Simulation summary

Calculations on orthorhombic ordered Hf0.5Zr0.5MoSi (Pmc2_1, #26) (+1.6% (001) biaxial strain, out-of-plane dimension fixed) with DFT-r2SCAN yield a density of states within about 0.4 eV of the Fermi level of 0.440 states/eV per atom, an energy relative to the unstrained cell of 11.03 meV/atom and a mean in-plane stress, positive in tension of 6.562 GPa.
Calculations on NiAs-type iron monoselenide with revTPSS yield a magnetic moment of 1.23 μB/atom.
With PBE+D3(BJ), we obtain for trigonal HfTaS3Te (P3m1, #156) (under an applied pressure of 0.5 GPa) a density of states within about 0.2 eV of the Fermi level of 0.504 states/eV per atom.
With DFT-PBEsol, we obtain for wurtzite gallium(III) antimonide a density of 5.572 g/cm³, a mean distance to the nearest neighbour of 2.643 Å, a lattice constant a of 4.307 Å, a lattice constant c of 7.103 Å and a mean distance from the Sb site to its 4 nearest neighbours of 2.646 Å. In the lab, GaSb (zincblende, F-43m) shows a density of 5610 kg/m³, or 5.61 g/cm³ (298 K).
Calculations on rhombohedral ordered Cs0.5Li0.5NbS3 (R32, #155) with DFT (LDA) yield a volume of 21.0 Å³/atom.
With DFT-PBEsol, we obtain for Fe (Fm-3m) (remark: doubtful) a bulk modulus of 278 GPa. Experimentally, Fe (bcc, Im-3m) has a bulk modulus of 168.3 GPa.
Calculations on tetragonal SnZnO2 (P4/nmm, #129) with SCAN yield an electron effective mass of 0.36 m_e.
With DFT-PBEsol, we obtain for CoGe (Pm-3m) a magnetic moment of 0.35 μB/atom.